GaLiTe₂ (space group R3m), (112̄0) face, 15.4 Å thick film | DFT (PBE) | EA: 4.67 eV